a-InGaZnO (In:Ga:Zn = 1:1:2), O atom (bonded to 1 In, 1 Ga and 1 Zn; 2.98 Å from the defect) at interstitial H (charge -1; as a hydroxyl; nearest metals Ga at 2.3 Å, Ga at 2.4 Å, In at 2.8 Å, In at 2.8 Å and Zn at 2.9 Å) / r2SCAN (remark: not checked against measurements; a learned potential made the glass; it may ionize in a larger cell; metals trap two of the electrons, and in HSE06 such forms are almost never as stable as charge +1; includes a lasting rearrangement of the glass; without the cell's charged background, about 0.2 eV higher per unit of positive charge; with the core hole its sign may differ) / initial-state O 1s core-level shift (CLS) from the mean O binding energy in the defect-free film: -0.01 eV / initial-state O 1s core-level shift (CLS) from the same atom's binding energy in the pristine structure: -0.05 eV
a-InGaZnO (In:Ga:Zn = 3:1:1), O atom (bonded to 3 In and 1 Zn; 2.56 Å from the defect) at an O vacancy with one H 2.2 Å away (charge -1; as H on metal; the missing O was bonded to 4 In; the metals nearest to the vacant site are In at 1.8 Å, In at 2.0 Å, In at 2.4 Å, In at 2.6 Å and In at 3.7 Å) / HSE06 on r2SCAN geometries (remark: such values missed their lab check; a learned potential made the glass; it may ionize in a larger cell; metals trap two of the electrons, and in HSE06 such forms are almost never as stable as charge +1) / C_Q(¹⁷O): 2.51 MHz
a-InGaZnO (In:Ga:Zn = 1:1:4), O atom (neighbours Zn at 1.89 Å (which has 3 O), Zn at 1.99 Å (4 O), In at 2.22 Å (4 O), In at 2.35 Å (6 O); 2.11 Å from the defect) at an O vacancy with one H 3.6 Å away (charge 0; as H on metal; the missing O was bonded to 2 In and 2 Zn; the metals nearest to the vacant site are In at 1.9 Å, In at 2.2 Å, Zn at 2.3 Å, Zn at 2.5 Å and In at 3.5 Å) / LAK on r2SCAN geometries (remark: not checked against measurements; a learned potential made the glass; it may ionize in a larger cell; this form is never the stable one in HSE06) / isotropic ¹⁷O hyperfine constant a$_{iso}$: -44.4 MHz / ¹⁷O hyperfine principal value (smallest in magnitude): -32.3 MHz / intermediate-magnitude ¹⁷O A-tensor principal component: -32.7 MHz / oxygen-17 principal hyperfine parameter A of largest magnitude: -68.1 MHz
chlorinated monoclinic HfO2(-111), with 2.3 terminal Cl and 6.9 bridging Cl per nm², one impact of a neutral 15 eV Ar atom, incident along the normal, aimed at a point 0.1 Å from the highest Hf atom, on a line that passes 0.10 Å from Hf at the top and 1.27 Å from O 1.5 Å below the top, slab at 0 K / r2SCAN molecular dynamics (remark: one trajectory, not a mean) / kinetic energy of the atoms remaining in or on the target in the last MD frame (233 fs): 3.04 eV / potential energy change at the end of the simulation (233 fs): 6.27 eV / energy transferred to the surrounding solid, modelled by damping, over the full 233 fs trajectory: 0.83 eV
In_Si defect 1.9 Å beneath the Co/Si-terminated (110) surface of CoSi$_2$ / BEEF-vdW on rescaled rev-vdW-DF2 geometries (remark: the same calculation in rev-vdW-DF2 missed its lab check on pure metals) / formation energy of substitutional In at the Si site relative to InH$_3$(g) − 3/2 H$_2$(g) and Si(s): -0.02 eV / solute segregation energy (zero at the corresponding site 3.8 Å deep, negative where this site is more stable): 0.00 eV
magnesium zinc selenide (MgZnSe$_2$) [P$\bar{4}$m2, no. 115], zinc-site silver, ordered phase of the alloy, optimal growth conditions for incorporation, chemical potentials of -0.15 eV (Ag) and -1.59 eV (Zn) relative to their elemental references / r2SCAN+rVV10 with HSE06 band edges + a polaron self-interaction correction (remark: not checked against measurements) / E$_{form}$ at the VBM (q = 0): 0.78 eV
bare (100) surface of ZrN, ordered monolayer of the carboxylic acid C13H26O2 (R-COOH → RCOO* + ½ H2, R = dodecyl), 3.82 molecules/nm², 2 per cell / rev-vdW-DF2 (remark: this kind of calculation missed its lab check; such tilts were far too large) / average tail tilt angle from the surface normal: 47 deg
O-covered Mo(110) (0.50 ML, threefold sites, 2×1), C atom (bonded to 2 H and 2 C; one of 2 alike) of intact adsorbed BuOH, surface coverage 0.89 nm⁻² / r2SCAN ΔSCF on r2SCAN+rVV10 geometries (remark: not checked against measurements; the hole is probably overscreened in this small cell) / core-level C 1s binding-energy shift (relative to C bonded to 2 H and 2 C in gaseous BuOH, a mean over 2 such atoms, after adding the adsorbate-free surface's work function): -0.23 eV / final-state (screening) part of the C 1s shift (relative to C bonded to 2 H and 2 C in gaseous BuOH, a mean over 2 such atoms, after adding the adsorbate-free surface's work function): -1.44 eV
amorphous Si$_3$N$_4$ with 4.3 × 10¹⁴ F/cm² and 4.3 × 10¹⁴ NH/cm², etch step (*N)3SiF + H(g) → (*N)2SiF• + *NH (H• breaking the Si-N back bond, from the N side), one Si whose initial neighbour distances are F 1.58, N 1.73, N 1.77, N 1.80 Å, with the 1.73 Å bond the one that breaks, in a 1.16 nm² cell / HSE06-D3(BJ)//r2SCAN+rVV10 (remark: not checked against measurements; one patch of a glass that a learned potential made; one site of one small amorphous model; the surface is metastable, as it has a lower form) / E$_{ads}$ of the reactant (negative if bound): 0.03 eV / energy change on forming the product from the separated reactants at the most favourable site identified: -0.97 eV
acid dissociation [Mg(NO$_3$)(H$_2$O)$_5$]⁺ ⇌ [Mg(NO$_3$)(OH)(H$_2$O)$_4$] + H⁺ in water, ligand, in any protonation state: nitrate / r2SCAN-D4/SMD//B3LYP-D4 with 12 explicit outer waters (remark: the same calculation in ωB97M-V/SMD missed its lab check; the method's mean absolute error on like measurements is 2.6 log units) / acidity constant pK_a at 25 °C: 5.5
elementary step AlH(dmap)* → AlH* + dmap* over the Ni(111) slab, dmap: 1-dimethylamino-2-propoxide / rev-vdW-DF2 (remark: DFT didn't follow the whole path) / breaking Al-N bond distance at the TS: 3.37 angstrom / imaginary frequency of the transition state (magnitude, rigid slab): 48 cm^-1 / Q$_{ads}$^TS (Bader, net): 0.56 e / ZPE correction to the forward barrier: -0.05 eV
amorphous In-Zn mixed oxide with a molar In-to-Zn ratio of 5:1, O atom (bonded to 3 In and 1 Zn; 3.05 Å from the defect) at an O vacancy (charge 0; the missing O was bonded to 3 In; nearest metals In at 1.6 Å, In at 1.9 Å, In at 2.1 Å, In at 3.6 Å and In at 3.6 Å) / LAK on r2SCAN geometries (remark: such values missed their lab check; a learned potential made the glass) / C_Q(¹⁷O): 1.87 MHz
single adatom of Ti at a step of type A (square microfacet) on Pd(111) / transition-state theory on r2SCAN+rVV10 with PBEsol's prefactor (remark: this method missed its lab check on barriers; the adatom is metastable, as it's lower once it enters or rearranges the surface; the slab's magnetism may be an artefact; the prefactor is assumed, and may be tenfold off) / exchange-mediated step-descent rate per path, 25 °C: 1.2e+08 s⁻¹ / exchange-mediated step-descent rate per path, 100 °C: 9.6e+08 s⁻¹ / exchange-mediated step-descent rate per path, 250 °C: 1.1e+10 s⁻¹ / exchange-mediated step-descent rate per path, 400 °C: 4e+10 s⁻¹
gaseous ScCp2H, name: bis(cyclopentadienyl)hydridoscandium / G0W0@ωB97X-D3(BJ)//ωB97X-D3(BJ) (remark: not checked against measurements) / binding energy of occupied level 13 counted down from the HOMO, degenerate levels counted once: 26.9 eV / binding energy of occupied level 14 counted down from the HOMO, degenerate levels counted once: 37.6 eV
gas-phase dissociative electron attachment e⁻ + SeMe(OSiMe3) → Se(OSiMe3)⁻ + CH3 / PBE0-D3(BJ)//ωB97X-D3(BJ) (remark: not checked against measurements) / thermodynamic threshold (T = 0 K): 0.61 eV
bare amorphous Al2O3, surface Al atom (bonded to 4 O; 2.4 Å below the adsorbate-free surface's top heavy atom) beside intact adsorbed BCl3, coverage 0.90 per nm² / PBEsol ΔSCF on r2SCAN+rVV10 geometries (remark: its lab check passed, but had no case like this; one small patch, and a learned potential made the glass; its calibration, in a metal, may not carry over; at best metastable, as a reacted form is lower; a bond of the surface opens) / Al 2p3/2 BE (vs. E$_{vac}$ of the adsorbate-free surface, one-point calibration to experiment): 79.98 eV